With HSE06+MBD-FI (on r²SCAN+rVV10's structures), we obtain for ZnSb2F8 (C2/m) (scheme: MBD-FI, parts: layers) a HSE06+MBD-FI exfoliation energy of 16.5 meV/Å^2.

With HSE06+MBD-FI (on r²SCAN+U+rVV10's structures), we obtain for Cu3MgO6H6Cl2 (No. 164) (scheme: MBD-FI, parts: layers) a HSE06+MBD-FI exfoliation energy of 38.0 meV/Å^2.

Calculations on TiCrTe4 (No. 12) (scheme: MBD-FI, parts: layers) with HSE06+MBD-FI (on r²SCAN+rVV10's structures) yield a HSE06+MBD-FI exfoliation energy of 19.83 meV/Å^2.

With HSE06+MBD-FI (on r²SCAN+D4's structures), we obtain for PtTe2 (No. 164) (scheme: MBD-FI, parts: layers) a HSE06+MBD-FI exfoliation energy of 27.8 meV/Å^2.